According to LAK, SnZnO2 in P-4m2 has an electronic density of states near the Fermi level (within about 0.2 eV) of 0.026 states/eV per atom.